Computed values

With hybrid DFT (HSE06), we obtain for tetragonal (P42/nmc) HfO2 with Zr on 50% of the cation sites, with the dopants filling adjacent cation planes in turn, normal to the polar phase's b axis (stress-free, Hf16Zr16O64 cell) (remark: not checked against measurements) an orientationally averaged ε$_{∞}$ of 4.60.
With hybrid DFT (HSE06), we obtain for wurtzite AlN with Hf on 4.17% of the cation sites and C on 4.17% of the anion sites (fully relaxed Al$_{46}$Hf$_{2}$C$_{2}$N$_{46}$ supercell, one special quasi-random structure) (remark: the same calculation in r2SCAN+rVV10 missed its lab check) an optical dielectric constant normal to the c-axis of 4.34 and an extraordinary component of the high-frequency dielectric tensor, E ∥ c of 4.58.
With r²SCAN on r²SCAN+rVV10 geometries, we obtain for a freestanding (001)-oriented rutile TiO$_{2}$ (P42/mnm) film 10 cation layers thick ((2×2) surface cell of 84 Å², 12 H$_{2}$O adsorbed per side) (remark: not checked against measurements; these methods wrongly put other TiO2 phases below rutile) a total energy referenced to the bulk P42/mnm rutile phase and isolated H$_{2}$O molecules (T = 0 K) of -199.8 meV per cation.
Calculations on the removal of one surface atom as SiF3(g) on H-terminated Si(111) (one H per top Si atom) with 3.5 HF per nm² adsorbed (1.15 nm² surface cell) with HSE06//r²SCAN+rVV10 (remark: not checked against measurements; a rebuilt layer, which a real surface needn't reach; an upper bound) yield a removal energy of the most easily removed site found, with surface species providing any ligands of 3.11 eV.